Calculated properties

- orthorhombic Ga6 Pb5 S15 Zn1 (Ama2): DFT-r2SCAN effective mass of electrons along the crystallographic c axis 0.89 m_0, me*[010] 2.1 m_0, me*[100] 2.1 m_0
- Hg3HfSe2F6 (P-3m1): DFT-r2SCAN in-plane electron effective mass m*ab 0.69 m_0, effective mass of electrons along the crystallographic c axis 0.68 m_0
- orthorhombic Cl7 H15 N6 Ta2 (Cmcm): r²SCAN+rVV10 effective mass of electrons along the crystallographic c axis 2.3 m_0, me*[010] 3.2 m_0, me*[100] 8.6 m_0
- monoclinic Er2 Ho1 O6 Rb3 (C2/m): DFT-r2SCAN me*[100] 0.54 m_0, me*[010] 0.54 m_0, electron effective mass perpendicular to the ab plane 0.65 m_0
- rhombohedral B2 Ca1 O6 Pb1 (R-3): DFT-r2SCAN in-plane electron effective mass m*ab 0.75 m_0, effective mass of electrons along the crystallographic c axis 3.7 m_0
- triclinic Br3 I1 Na1 (P-1): r²SCAN+rVV10 effective electron mass at 8° to the b* axis 0.77 m_0, mn* at 17° to the bc-plane normal 12 m_0, me* at 8° from c 24 m_0
- triclinic C10H13NaO9 (P-1): r²SCAN+rVV10 me* at 20° from c 22 m_0, me* at 19° from [1−10] 28 m_0
- PbLa2I2 (P-3m1): r²SCAN+rVV10 in-plane electron effective mass m*ab 0.30 m_0, effective mass of electrons along the crystallographic c axis 0.81 m_0
- monoclinic C2H6BaN4O5 (P2_1/c): r²SCAN+rVV10 mn* at 27° to the bc-plane normal 35 m_0
- monoclinic Cl5 Mn1 Pb1 Tl1 (C2/c): r²SCAN+U+rVV10 me*[010] 0.80 m_0, me* at 6° from [101] 1.1 m_0, me* at 11° from [10−1] 2.1 m_0
- double perovskite Sr2TbRuO6: DFT-r2SCAN me*[010] 0.61 m_0, me*[100] 0.74 m_0
- N3H (Cc): r²SCAN+rVV10 me*[010] 3.2 m_0, me*[100] 3.3 m_0
- NaLiCO3 (P-6): DFT-r2SCAN in-plane electron effective mass m*ab 0.78 m_0, effective mass of electrons along the crystallographic c axis 0.53 m_0
- triclinic Cs1 F6 Pu1 Sn1 (P1): DFT-r2SCAN me*[100] 9.9 m_0
- rhombohedral Ge1 Na1 P1 (R3m): r²SCAN+rVV10 in-plane electron effective mass m*ab 0.23 m_0, effective mass of electrons along the crystallographic c axis 0.60 m_0
- triclinic C10H16BrN2S4Sb (P-1): r²SCAN+rVV10 conduction-band effective mass at 9° from the a axis 1.3 m_0, effective electron mass at 11° to the b* axis 3.6 m_0, me* at 7° from c 7.2 m_0
- monoclinic B2 Cs2 O7 Pu1 (C2/c): DFT-r2SCAN effective mass of electrons in the [101] direction 9.7 m_0, me*[010] 26 m_0
- orthorhombic KMgCl3: DFT-r2SCAN me*[100] 0.43 m_0, me*[010] 0.44 m_0, effective mass of electrons along the crystallographic c axis 0.47 m_0
- KRh(SeO4)2 (R-3): DFT-r2SCAN in-plane electron effective mass m*ab 3.2 m_0, effective mass of electrons along the crystallographic c axis 12 m_0
- rhombohedral Br8 Mn3 Sn1 (R-3m): r²SCAN+U+rVV10 in-plane electron effective mass m*ab 1.8 m_0
- orthorhombic Fe1 Mg1 Ni1 O9 P2 (Pnma): r²SCAN+U me*[010] 1.9 m_0, me*[100] 5.8 m_0
- orthorhombic F1 Ga1 S1 (Pnnm): r²SCAN+rVV10 effective mass of electrons along the crystallographic c axis 0.25 m_0, me*[100] 0.44 m_0, me*[010] 0.49 m_0
- monoclinic Cl8 Fe2 K1 Rb1 (C2/m): r²SCAN+U+rVV10 effective electron mass along a* 34 m_0, effective mass of electrons along the crystallographic c axis 49 m_0
- TlNbO4 (P2/c): DFT-r2SCAN me* at 9° from [10−1] 0.63 m_0, me*[010] 1.0 m_0, me* at 6° from [101] 1.9 m_0